First-principles data

Formula & Space group & Case & Theory & Remark & Defect formation enthalpy ΔH$_f$ [eV] \\
\hline
monoclinic WTi$_7$Si$_5$Ge$_3$ & Pm, no. 6 & V$_\text{Ti}^{0}$ (site 6 of 7), pure-element reservoirs, 32-atom supercell & PET-OMAD-S (machine-learned potential) & - & 2.16 \\
tetragonal NbPt$_6$In & P4/mmm, no. 123 & C$_\text{i}^{0}$, pure-element reservoirs, 32-atom supercell & PBEsol & - & 3.96 \\
orthorhombic MgCd$_2$SnO$_4$ & Amm2, no. 38 & Mg$_\text{Cd}^{0}$, pure-element reservoirs, 32-atom supercell & r2SCAN+D3(BJ) & doubtful: a label or description may not fit the structure that was computed & -3.01 \\
V2ReMoS8 & Pmm2 & neutral O interstitial, 24-atom cell, from the pure elements & r2SCAN+rVV10 & - & 1.62 \\
hexagonal La$_3$CrAlS$_7$ & P6$_3$, no. 173 & V$_\text{La}^{0}$, pure-element reservoirs, 24-atom supercell & HSE06 & doubtful: it includes the strain energy of another functional's geometry & 7.31 \\
monoclinic Ti$_5$Co$_6$Ni & C2/m, no. 12 & Ti$_\text{Co}^{0}$ (next to 5 Co, 1 Ni and 7 Ti), pure-element reservoirs, 24-atom supercell & SevenNet-0 (machine-learned potential) & - & 0.26 \\
hexagonal Ru$_2$CoCu & P-6m2, no. 187 & Co$_\text{Cu}^{0}$, pure-element reservoirs, 36-atom supercell & MACE-MPA-0 (machine-learned potential) & - & -0.02 \\
tetragonal La$_2$Co$_2$GeSi & P4mm, no. 99 & Si$_\text{i}^{0}$, pure-element reservoirs, 24-atom supercell & SevenNet-0 (machine-learned potential) & - & 0.44 \\